Calculated properties

- reaction Ir(MeCp)(cod)* + O* → Ir(MeCp)* + cyclo[CH(O)CH2CH2CHCHCH2CH2CH]* on Ir(111) precovered with 5.0 O per nm², 1.61 nm² cell, cod: 1,5-cyclooctadiene: r2SCAN+rVV10//rev-vdW-DF2 (remark: the same calculation in rev-vdW-DF2 missed its lab check on clean surfaces' barriers; the clean surface's value is doubtful; DFT didn't follow the whole path; the clean surface's cell may differ in width) difference in gas-referenced transition-state energy between the covered and clean surfaces (covered − clean) 0.62 eV
- elementary step Mo(C₆H₆)(CO)₃(ads) → Mo(cyclo[CCHCHCHCHCH])(CO)₃(ads) + H(ads) on Mo(110) precovered with 9.1 NH nm⁻², cell cross-section 1.75 nm^2: RPBE//rev-vdW-DF2 (remark: the barrier may be too high, as the path starts above the reactants' lowest state; counts from the reactant's rearranged layer; the top may be too high, as its layer is in a higher form than the reactant's; it binds differently on the clean surface) difference in gas-referenced transition-state energy between the covered and clean surfaces (covered − clean) 2.51 eV
- the reaction Ru(Me-amd)2(CO)2* + O* → Ru(Me-amd)(CO)2* + CH3NC(CH3)(O)NCH3* on Ru(10-15) precovered with 5.9 O per nm², 1.69 nm² cell, Me-amd: N,N'-dimethylacetamidinate: r2SCAN+rVV10//rev-vdW-DF2 (remark: the same calculation in rev-vdW-DF2 missed its lab check on clean surfaces' barriers; the layer rearranges into a higher form than its reference, and a lower one may exist; the search may have missed a lower arrangement of the layer; the path's real top is probably higher; only an estimate, as no saddle converged; it binds differently on the clean surface; the clean surface's cell may differ in width; the clean surface's value is doubtful) difference in gas-referenced transition-state energy between the covered and clean surfaces (covered − clean) 1.18 eV
- the reaction RuH2(PF3)4* → RuH2(PF3)3* + PF3* on Al-terminated RuAl(100) precovered with 13.6 H per nm², 1.61 nm² cell: optB88-vdW//rev-vdW-DF2 (remark: the same calculation in rev-vdW-DF2 missed its lab check on clean surfaces' barriers; only an estimate, as no saddle converged; the clean surface's value is doubtful) difference in gas-referenced transition-state energy between the covered and clean surfaces (covered − clean) -0.14 eV
- H elimination from adsorbed SiH₃N(CH₃)₂ to adsorbed SiH₂N(CH₃)₂ on Si-terminated CoSi₂(111) carrying 4.0 Cp/nm², cell cross-section 1.49 nm^2: optB88-vdW//rev-vdW-DF2 (remark: the same calculation in rev-vdW-DF2 missed its lab check on clean surfaces' barriers; the layer has a lower arrangement that the search missed; the saddle has no imaginary mode on a rigid slab; the layer rearranges into a higher form than its reference, and a lower one may exist; the clean surface was searched harder than the layer; it binds differently on the clean surface; the clean surface's cell may differ in width; the clean surface's value is doubtful) difference in gas-referenced transition-state energy between the covered and clean surfaces (covered − clean) 1.15 eV
- the reaction SiH2I2* → SiH2I* + I* on Co/Si-terminated CoSi(100) precovered with 1.3 iPr-amd per nm², 1.56 nm² cell, iPr-amd: N,N'-diisopropylacetamidinate: r2SCAN+rVV10//rev-vdW-DF2 (remark: the same calculation in rev-vdW-DF2 missed its lab check on clean surfaces' barriers; the slab's lower magnetic state isn't used; the clean surface's cell may differ in width) difference in gas-referenced transition-state energy between the covered and clean surfaces (covered − clean) 0.93 eV
- N(CH₃)₂* dissociation into CH₃NCH₂* and H* on Al-terminated Al₃Ti(110) with 11.4 preadsorbed C atoms per nm², cell cross-section 1.4 nm^2: RPBE//rev-vdW-DF2 (remark: the barrier may be too high, as the path starts above the reactants' lowest state; the surface itself rearranges; may include a further rebuilding of the surface) difference in gas-referenced transition-state energy between the covered and clean surfaces (covered − clean) -1.41 eV
- the reaction SiH3N(CH3)2* → SiH2N(CH3)2* + H* on Si-terminated C54-TiSi2(111) precovered with 4.4 CH3CH(CH3)O per nm², 1.36 nm² cell: rev-vdW-DF2 (remark: this method missed its lab check on clean surfaces' barriers; the layer has a lower arrangement that the search missed; the surface itself rearranges; counts from the reactant's rearranged layer; the top may be too high, as its layer is in a higher form than the reactant's; the search may have missed a lower arrangement of the layer; it binds differently on the clean surface) difference in gas-referenced transition-state energy between the covered and clean surfaces (covered − clean) 2.38 eV